Relaxed structures from a DFT study of interstitial Ag at the Cd core of the Frank partial of interstitial type in CdTe (F-43m)

They can include metastable forms and reference structures, such as a clean host or a free molecule. Learned potentials proposed many of the starting structures, and made any amorphous part.

The defect in the dipole's cell (AgCd312Te312, charge +2, net moment 1 μB), relaxed in r2SCAN:
625
Lattice="24.1519 -24.6526 0.0031 23.9229 24.6526 -0.1369 0 0 18.5481" pbc="T T T"
Te 25.318 3.312 -0.051
Te 33.527 3.338 -0.089
Cd 28.028 4.242 -0.066
Te 41.405 5.064 -0.119
Te 19.867 7.136 -0.052
Te 28.049 7.092 -0.084
Cd 22.588 8.009 -0.068
Cd 30.712 8.125 -0.108
Cd 38.518 9.323 -0.133
Te 22.68 10.86 -0.084
Te 30.771 10.987 -0.113
Cd 25.37 11.793 -0.099
Cd 17.415 12.196 -0.058
Cd 33.307 12.321 -0.128
Te 25.423 14.634 -0.114
Te 17.386 15.033 -0.073
Cd 28.083 15.631 -0.122
Te 27.93 -15.614 -0.023
Cd 30.62 -14.762 -0.018
Te 14.689 -12.505 0.012
Te 30.635 -11.942 -0.023
Te 22.639 -11.828 -0.022
Cd 33.403 -11.35 -0.022
Cd 17.264 -11.246 -0.007
Cd 25.309 -10.851 -0.025
Te 9.518 -9.494 0.005
Te 33.362 -8.488 -0.026
Te 17.366 -8.405 -0.004
Cd 12.062 -8.164 0.028
Te 25.348 -8.01 -0.026
Cd 36.133 -7.949 -0.013
Cd 19.944 -7.161 -0.02
Cd 28.048 -7.113 -0.025
Cd 6.77 -5.101 0.018
Te 36.06 -5.047 0.046
Te 19.974 -4.301 -0.019
Te 28.114 -4.258 -0.026
Cd 30.845 -3.434 -0.017
Cd 22.647 -3.306 -0.028
Te 6.717 -2.283 0.004
Cd 4.058 -1.391 -0.009
Te 30.884 -0.54 0.006
Te 22.634 -0.448 -0.037
Cd 17.061 0.31 -0.025
Cd 25.351 0.46 -0.043
Te 17.021 3.324 0.026
Cd 19.746 4.253 -0.029
Cd 35.833 5.248 0.039
Te 11.86 8.56 0.03
Cd 14.699 8.771 -0.023
Te 14.64 11.646 -0.041
Te 12.232 -5.339 0.055
Cd 33.611 0.283 0.077
Cd 11.828 5.801 0.301
Cd 37.838 1.856 1.171
Te 8.08 1.557 2.01
Cd 40.495 -1.405 2.082
Cd 13.677 -1.03 2.098
Cd 45.52 2.392 2.146
Te 40.218 -5.758 2.225
Cd 42.994 -5.178 2.19
Te 16.013 -4.681 2.243
Te 43.102 -2.362 2.152
Cd 8.067 -1.24 2.23
Te 40.383 1.374 2.18
Cd 5.379 2.394 2.178
Te 12.865 4.112 2.24
Te 37.398 4.439 2.232
Cd 39.93 5.777 2.166
Te 23.964 7.075 2.25
Te 32.109 7.201 2.214
Cd 26.661 8.022 2.233
Cd 34.558 8.716 2.235
Te 26.733 10.867 2.218
Te 34.691 11.546 2.209
Cd 21.378 11.857 2.236
Cd 29.393 11.899 2.204
Te 21.419 14.695 2.213
Te 29.463 14.748 2.193
Cd 24.109 15.598 2.205
Cd 32.048 15.963 2.185
Cd 16.089 16.06 2.242
Te 24.112 18.432 2.184
Cd 26.767 19.413 2.184
Cd 24.132 23.22 2.16
Te 24.216 -23.263 2.279
Te 21.398 -19.449 2.302
Cd 24.028 -18.419 2.295
Te 16.005 -16.071 2.318
Te 31.928 -15.748 2.288
Te 23.968 -15.595 2.295
Cd 18.616 -14.905 2.304
Cd 26.628 -14.626 2.289
Te 34.694 -12.349 2.319
Te 18.656 -12.076 2.307
Te 26.648 -11.795 2.293
Cd 13.301 -11.746 2.348
Cd 21.27 -10.929 2.296
Cd 29.349 -10.916 2.292
Te 37.438 -9.049 2.285
Te 21.314 -8.083 2.296
Te 29.396 -8.074 2.291
Cd 15.952 -7.536 2.285
Cd 32.147 -7.329 2.286
Cd 23.982 -7.085 2.292
Te 8.231 -5.862 2.307
Te 32.204 -4.442 2.292
Te 24.031 -4.235 2.287
Cd 18.568 -3.397 2.301
Cd 26.731 -3.321 2.287
Te 2.843 -2.404 2.322
Te 18.515 -0.512 2.298
Te 26.745 -0.464 2.285
Cd 29.452 0.438 2.296
Cd 21.215 0.471 2.278
Te 21.17 3.332 2.287
Te 29.45 3.303 2.252
Cd 23.902 4.224 2.27
Cd 32.115 4.327 2.318
Cd 15.652 4.587 2.269
Te 5.053 5.206 2.271
Cd 7.7 6.095 2.279
Te 15.842 7.508 2.282
Cd 18.594 8.217 2.266
Te 18.647 11.078 2.254
Cd 13.348 12.728 2.277
Te 13.435 -8.913 2.368
Cd 10.807 -4.599 2.366
Cd 34.96 -3.656 2.358
Te 35.163 -0.696 2.424
Cd 10.542 9.475 2.38
Te 10.88 -1.761 2.457
Cd 11.783 5.471 4.45
Cd 25.524 -22.242 4.549
Te 39.051 -2.001 4.455
Cd 44.388 -1.416 4.471
Cd 33.48 0.382 4.483
Te 4.016 1.439 4.483
Te 44.255 1.392 4.454
Cd 8.975 2.362 4.539
Cd 41.631 2.366 4.516
Te 41.376 5.127 4.493
Te 35.989 7.849 4.502
Cd 30.705 8.127 4.533
Cd 38.503 9.268 4.513
Te 30.764 10.991 4.523
Cd 25.376 11.797 4.537
Cd 33.285 12.355 4.519
Te 25.436 14.639 4.519
Te 17.374 15.001 4.546
Cd 28.097 15.642 4.511
Cd 20.127 15.68 4.532
Te 20.138 18.504 4.5
Te 28.116 18.48 4.491
Cd 22.82 19.41 4.501
Te 22.856 22.242 4.476
Te 25.306 -19.418 4.604
Cd 20.099 -18.513 4.621
Cd 27.945 -18.442 4.595
Te 20.009 -15.708 4.625
Te 27.925 -15.621 4.6
Cd 30.611 -14.766 4.586
Cd 22.645 -14.652 4.615
Te 14.706 -12.55 4.648
Te 30.632 -11.944 4.607
Te 22.637 -11.823 4.617
Cd 33.392 -11.319 4.633
Cd 17.259 -11.236 4.618
Cd 25.308 -10.853 4.611
Te 33.363 -8.468 4.611
Te 17.346 -8.392 4.602
Te 25.345 -8.012 4.611
Cd 36.143 -7.974 4.6
Cd 19.937 -7.18 4.615
Cd 28.045 -7.119 4.607
Cd 6.806 -5.075 4.605
Te 36.083 -5.071 4.605
Cd 38.895 -4.831 4.569
Te 19.979 -4.319 4.602
Te 28.101 -4.265 4.609
Cd 14.698 -3.93 4.634
Cd 30.835 -3.463 4.596
Cd 22.647 -3.311 4.603
Te 6.841 -2.245 4.572
Cd 4.159 -1.379 4.609
Te 30.826 -0.562 4.625
Te 22.63 -0.454 4.594
Cd 17.11 0.407 4.624
Cd 25.339 0.461 4.602
Te 25.319 3.312 4.588
Te 33.534 3.317 4.591
Te 16.975 3.364 4.587
Cd 28.028 4.242 4.57
Cd 19.727 4.252 4.596
Cd 35.87 4.989 4.56
Te 8.976 5.167 4.603
Te 19.867 7.135 4.586
Te 28.044 7.093 4.551
Cd 22.591 8.007 4.57
Te 11.843 8.318 4.633
Cd 14.649 8.733 4.586
Te 22.686 10.859 4.552
Te 14.603 11.603 4.597
Cd 17.381 12.16 4.566
Te 9.505 -9.467 4.654
Cd 12.034 -8.108 4.682
Te 14.591 -1.073 4.686
Te 12.143 -5.277 4.755
Te 11.718 1.763 4.939
Cd 36.942 -0.213 5.046
Cd 11.552 -1.096 5.084
Cd 45.566 2.378 6.746
Te 40.251 -5.813 6.85
Cd 43.018 -5.198 6.833
Te 43.153 -2.386 6.804
Cd 40.551 -1.444 6.78
Te 7.68 1.395 6.803
Te 40.46 1.351 6.84
Cd 39.972 5.759 6.846
Te 32.099 7.2 6.848
Cd 34.557 8.691 6.786
Te 34.692 11.527 6.816
Cd 29.39 11.898 6.842
Te 21.42 14.689 6.849
Te 29.454 14.747 6.834
Cd 24.112 15.595 6.835
Cd 32.028 15.981 6.833
Te 24.128 18.429 6.81
Cd 26.786 19.416 6.807
Cd 24.161 23.237 6.772
Te 24.282 -23.244 6.885
Te 21.395 -19.464 6.932
Te 29.208 -19.4 6.926
Cd 24.021 -18.432 6.919
Te 31.909 -15.709 6.919
Te 23.968 -15.609 6.929
Cd 18.604 -14.892 6.94
Cd 26.631 -14.652 6.926
Te 34.694 -12.396 6.929
Te 18.648 -12.062 6.94
Te 26.629 -11.821 6.93
Cd 29.329 -10.962 6.929
Cd 21.267 -10.927 6.937
Te 37.431 -9.06 6.917
Te 21.311 -8.08 6.935
Te 29.353 -8.121 6.929
Cd 15.979 -7.6 6.948
Cd 32.098 -7.405 6.937
Cd 23.98 -7.082 6.928
Te 16.097 -4.751 6.934
Te 32.115 -4.529 6.929
Te 24.025 -4.231 6.927
Cd 18.611 -3.383 6.92
Cd 26.728 -3.32 6.928
Te 2.874 -2.397 6.909
Te 18.553 -0.506 6.922
Te 26.742 -0.464 6.927
Cd 21.238 0.476 6.914
Cd 29.448 0.453 6.944
Cd 5.078 2.443 6.882
Te 21.161 3.337 6.915
Te 29.43 3.309 6.9
Cd 23.893 4.228 6.903
Cd 32.102 4.316 6.892
Te 37.393 4.503 6.88
Cd 7.718 6.151 6.911
Te 23.966 7.077 6.889
Te 15.818 7.492 6.918
Cd 26.663 8.021 6.873
Cd 18.587 8.212 6.902
Cd 10.542 9.408 6.922
Te 26.73 10.867 6.857
Te 18.638 11.071 6.885
Cd 21.373 11.849 6.869
Cd 13.34 12.721 6.918
Cd 16.089 16.01 6.867
Te 16.007 -16.081 6.973
Cd 13.297 -11.764 6.954
Te 13.445 -8.934 6.974
Te 8.169 -5.846 6.958
Cd 34.901 -3.984 6.962
Cd 8.086 -1.416 6.958
Te 34.782 -0.993 6.983
Cd 15.91 4.538 6.978
Cd 10.701 -4.521 7.09
Te 12.983 4.721 7.104
Cd 37.687 1.743 7.195
Te 10.761 -1.752 7.604
Te 12.02 2.138 7.647
Te 14.544 -0.91 8.826
Cd 9.222 2.52 8.808
Cd 36.808 -0.334 9.04
Te 39.024 -2.101 9.063
Cd 44.448 -1.433 9.116
Te 44.358 1.374 9.091
Te 41.41 5.034 9.142
Te 35.949 7.995 9.137
Cd 38.497 9.321 9.143
Cd 33.3 12.333 9.137
Te 28.081 18.466 9.139
Cd 22.846 19.406 9.133
Te 22.916 22.235 9.101
Cd 25.458 -22.232 9.247
Te 25.287 -19.41 9.246
Cd 27.928 -18.439 9.246
Cd 22.643 -14.663 9.247
Cd 25.306 -10.855 9.247
Te 33.356 -8.513 9.248
Te 25.341 -8.014 9.247
Cd 28.041 -7.118 9.247
Cd 38.916 -4.911 9.179
Te 28.105 -4.262 9.246
Cd 14.672 -3.753 9.164
Cd 22.644 -3.308 9.249
Te 22.627 -0.451 9.245
Te 3.936 1.425 9.23
Cd 41.72 2.243 9.205
Te 25.306 3.311 9.226
Te 33.571 3.389 9.196
Cd 28.012 4.243 9.216
Cd 19.745 4.252 9.246
Cd 35.898 5.179 9.192
Te 9.056 5.26 9.22
Te 19.866 7.136 9.221
Te 28.044 7.094 9.192
Cd 22.587 8.008 9.206
Cd 30.708 8.13 9.167
Te 22.678 10.859 9.191
Te 30.766 10.992 9.16
Te 14.638 11.638 9.232
Cd 25.369 11.792 9.175
Cd 17.416 12.178 9.209
Te 25.422 14.634 9.159
Te 17.392 15.013 9.187
Cd 28.082 15.63 9.151
Cd 20.145 15.688 9.172
Te 20.159 18.51 9.151
Cd 20.097 -18.524 9.254
Te 20.007 -15.718 9.252
Te 27.925 -15.621 9.251
Cd 30.616 -14.774 9.256
Te 14.69 -12.506 9.288
Te 30.626 -11.955 9.252
Te 22.637 -11.832 9.252
Cd 33.395 -11.373 9.253
Cd 17.263 -11.247 9.268
Te 9.513 -9.484 9.275
Te 17.366 -8.407 9.27
Cd 12.06 -8.16 9.3
Cd 36.137 -8.024 9.254
Cd 19.943 -7.163 9.255
Te 12.23 -5.336 9.328
Cd 6.769 -5.102 9.292
Te 36.094 -5.13 9.277
Te 19.972 -4.303 9.257
Cd 30.841 -3.461 9.253
Te 6.72 -2.284 9.277
Cd 4.061 -1.394 9.262
Te 30.842 -0.556 9.26
Cd 17.061 0.31 9.251
Cd 25.341 0.46 9.251
Cd 33.466 0.497 9.266
Te 17.021 3.324 9.301
Te 11.858 8.555 9.303
Cd 14.697 8.765 9.25
Cd 11.825 5.796 9.574
Cd 37.822 1.992 10.194
Te 8.081 1.555 11.285
Te 43.123 -2.365 11.412
Cd 40.506 -1.432 11.37
Cd 13.675 -1.029 11.373
Cd 45.542 2.397 11.429
Cd 39.938 5.767 11.42
Cd 24.148 23.218 11.44
Te 40.25 -5.825 11.497
Cd 43.009 -5.179 11.466
Te 16.013 -4.679 11.517
Cd 8.065 -1.242 11.506
Te 35.013 -0.861 11.49
Te 40.304 1.359 11.459
Cd 5.379 2.389 11.453
Te 29.433 3.305 11.532
Te 12.864 4.11 11.515
Cd 32.1 4.318 11.492
Te 37.395 4.454 11.469
Cd 15.651 4.587 11.544
Te 5.049 5.201 11.547
Te 23.961 7.076 11.526
Te 32.098 7.204 11.488
Cd 26.658 8.023 11.509
Cd 18.593 8.214 11.541
Cd 34.534 8.731 11.461
Te 26.731 10.869 11.493
Te 18.645 11.075 11.531
Te 34.683 11.56 11.473
Cd 21.376 11.854 11.514
Cd 29.392 11.902 11.477
Te 21.418 14.692 11.496
Te 29.461 14.751 11.468
Cd 24.11 15.593 11.481
Cd 16.095 16.003 11.512
Cd 32.047 15.964 11.46
Te 24.116 18.426 11.463
Cd 26.77 19.41 11.461
Te 24.234 -23.265 11.557
Te 21.398 -19.448 11.577
Cd 24.027 -18.421 11.571
Te 16.013 -16.079 11.58
Te 31.923 -15.756 11.563
Te 23.964 -15.598 11.571
Cd 18.618 -14.907 11.576
Cd 26.624 -14.633 11.564
Te 34.688 -12.361 11.595
Te 18.659 -12.077 11.581
Te 26.637 -11.803 11.568
Cd 13.295 -11.74 11.615
Cd 21.272 -10.929 11.57
Cd 29.337 -10.933 11.567
Te 37.438 -9.073 11.57
Te 13.433 -8.907 11.64
Te 21.316 -8.083 11.57
Te 29.373 -8.093 11.565
Cd 15.952 -7.534 11.559
Cd 32.124 -7.373 11.561
Cd 23.984 -7.085 11.568
Te 8.23 -5.86 11.582
Cd 10.806 -4.598 11.641
Te 32.168 -4.487 11.566
Te 24.035 -4.233 11.562
Cd 34.948 -3.867 11.583
Cd 18.568 -3.397 11.577
Cd 26.735 -3.319 11.567
Te 2.857 -2.408 11.599
Te 18.514 -0.512 11.575
Te 26.765 -0.463 11.566
Cd 29.475 0.445 11.592
Cd 21.214 0.471 11.561
Te 21.167 3.333 11.564
Cd 23.898 4.226 11.55
Cd 7.697 6.088 11.554
Te 15.841 7.507 11.559
Cd 13.345 12.709 11.557
Te 10.879 -1.761 11.734
Cd 10.537 9.464 11.655
Cd 37.042 0.003 13.417
Te 39.018 -2.065 13.672
Cd 44.405 -1.428 13.736
Te 44.269 1.381 13.721
Te 41.378 5.079 13.746
Cd 11.782 5.469 13.724
Te 35.979 7.902 13.737
Cd 25.532 -22.242 13.831
Cd 38.913 -4.871 13.809
Te 4.021 1.437 13.762
Cd 41.632 2.295 13.794
Cd 8.975 2.36 13.815
Te 33.533 3.335 13.814
Cd 35.816 5.062 13.774
Te 28.041 7.093 13.828
Cd 22.589 8.008 13.847
Cd 30.699 8.132 13.8
Cd 38.513 9.282 13.764
Te 22.686 10.86 13.83
Te 30.763 10.995 13.798
Cd 25.376 11.797 13.813
Cd 17.382 12.152 13.847
Cd 33.285 12.356 13.79
Te 25.436 14.64 13.797
Te 17.376 14.99 13.836
Cd 28.098 15.641 13.788
Cd 20.124 15.687 13.812
Te 20.135 18.512 13.79
Te 28.116 18.48 13.77
Cd 22.821 19.404 13.78
Te 22.871 22.235 13.751
Te 25.305 -19.42 13.881
Cd 20.085 -18.521 13.895
Cd 27.944 -18.445 13.871
Te 20.006 -15.715 13.899
Te 27.923 -15.624 13.876
Cd 30.609 -14.771 13.862
Cd 22.641 -14.654 13.891
Te 14.707 -12.54 13.915
Te 30.627 -11.95 13.882
Te 22.637 -11.824 13.892
Cd 33.387 -11.327 13.907
Cd 17.262 -11.231 13.889
Cd 25.307 -10.85 13.888
Te 9.505 -9.466 13.929
Te 33.357 -8.478 13.888
Te 17.349 -8.388 13.875
Te 25.348 -8.008 13.886
Cd 36.138 -7.982 13.883
Cd 19.94 -7.177 13.889
Cd 28.049 -7.11 13.885
Cd 6.808 -5.077 13.883
Te 36.088 -5.088 13.903
Te 19.984 -4.317 13.876
Te 28.117 -4.255 13.883
Cd 14.697 -3.93 13.908
Cd 30.853 -3.443 13.885
Cd 22.652 -3.308 13.879
Te 6.843 -2.247 13.851
Cd 4.161 -1.381 13.891
Te 22.643 -0.451 13.87
Te 30.934 -0.543 13.88
Cd 17.108 0.409 13.9
Cd 33.635 0.413 13.926
Cd 25.358 0.459 13.885
Te 25.318 3.311 13.866
Te 16.974 3.365 13.863
Cd 28.027 4.242 13.854
Cd 19.726 4.254 13.873
Te 8.975 5.166 13.879
Te 19.865 7.138 13.863
Te 11.842 8.315 13.909
Cd 14.648 8.733 13.864
Te 14.602 11.602 13.881
Cd 12.034 -8.106 13.956
Te 12.143 -5.276 14.03
Te 14.59 -1.073 13.962
Te 11.718 1.762 14.216
Cd 11.552 -1.097 14.361
Cd 37.706 2.019 15.03
Cd 40.523 -1.358 15.934
Cd 45.562 2.374 16.018
Cd 34.549 8.694 16.036
Te 40.235 -5.808 16.13
Cd 42.994 -5.161 16.105
Te 43.117 -2.349 16.056
Te 7.682 1.395 16.081
Te 40.321 1.426 16.105
Cd 32.112 4.321 16.115
Te 37.347 4.61 16.129
Cd 40.027 5.768 16.101
Te 32.1 7.2 16.115
Cd 26.663 8.023 16.148
Te 26.732 10.868 16.133
Te 34.693 11.528 16.091
Cd 21.372 11.853 16.145
Cd 29.393 11.898 16.12
Te 21.419 14.694 16.127
Te 29.456 14.746 16.11
Cd 24.111 15.597 16.113
Cd 16.083 16.017 16.148
Cd 32.032 15.977 16.112
Te 24.127 18.431 16.093
Cd 26.785 19.418 16.084
Cd 24.153 23.238 16.055
Te 24.28 -23.242 16.162
Te 21.391 -19.466 16.206
Te 29.21 -19.399 16.202
Cd 24.017 -18.432 16.194
Te 16.005 -16.075 16.232
Te 31.91 -15.706 16.194
Te 23.967 -15.608 16.204
Cd 18.605 -14.887 16.211
Cd 26.63 -14.65 16.201
Te 34.694 -12.392 16.205
Te 18.649 -12.058 16.213
Cd 13.299 -11.763 16.224
Te 26.632 -11.818 16.205
Cd 29.332 -10.955 16.203
Cd 21.269 -10.924 16.212
Te 37.423 -9.044 16.21
Te 13.446 -8.934 16.247
Te 21.316 -8.077 16.21
Te 29.359 -8.114 16.204
Cd 15.98 -7.599 16.221
Cd 32.102 -7.385 16.208
Cd 23.986 -7.077 16.204
Te 8.171 -5.85 16.236
Te 16.098 -4.751 16.208
Te 32.127 -4.511 16.209
Te 24.036 -4.225 16.201
Cd 34.909 -3.913 16.243
Cd 18.612 -3.382 16.193
Cd 26.74 -3.312 16.202
Te 2.868 -2.396 16.189
Cd 8.087 -1.416 16.237
Te 18.555 -0.504 16.195
Te 26.791 -0.456 16.197
Cd 29.521 0.434 16.199
Cd 21.24 0.477 16.185
Cd 5.08 2.445 16.161
Te 21.163 3.338 16.19
Te 29.448 3.299 16.169
Cd 23.895 4.229 16.18
Cd 7.719 6.153 16.186
Te 23.967 7.078 16.164
Te 15.818 7.494 16.195
Cd 18.588 8.216 16.18
Cd 10.543 9.412 16.197
Te 18.638 11.075 16.169
Cd 13.337 12.736 16.199
Te 34.864 -0.948 16.258
Cd 15.91 4.539 16.253
Cd 10.701 -4.523 16.366
Te 12.983 4.723 16.379
Te 10.761 -1.754 16.881
Te 12.021 2.139 16.923
Ag 36.134 2.431 17.65
Cd 37.138 -0.111 17.832
Te 14.545 -0.912 18.099
Cd 9.225 2.524 18.084
Te 39.082 -2.057 18.288
Cd 38.87 -4.877 18.43
Cd 14.673 -3.755 18.437
Cd 44.406 -1.427 18.383
Te 44.327 1.382 18.353
Cd 41.695 2.278 18.408
Te 35.94 8.024 18.409
Cd 20.139 15.704 18.443
Te 20.144 18.528 18.417
Te 28.082 18.466 18.415
Cd 22.834 19.415 18.407
Te 22.882 22.245 18.375
Cd 25.453 -22.229 18.523
Te 25.289 -19.406 18.519
Cd 20.104 -18.515 18.529
Cd 27.929 -18.433 18.52
Te 20.006 -15.71 18.526
Cd 22.644 -14.658 18.522
Te 3.932 1.427 18.507
Te 9.059 5.264 18.495
